Computed values

A surface Co atom (bonded to 9 Co, and to O of the adsorbate; 0.3 Å above the adsorbate-free surface's top heavy atom) beside intact adsorbed N2O on adsorbate-free Co(0001) (at a coverage of 1.19/nm²) was studied in r2SCAN ΔSCF on r2SCAN+rVV10 geometries (remark: its calibration, in a metal, may not carry over; at best metastable, as a reacted form is lower; about the mean of a spin-split line), where its BE(Co 2p3/2) relative to the Fermi edge with single-line experimental calibration equals 778.45 eV.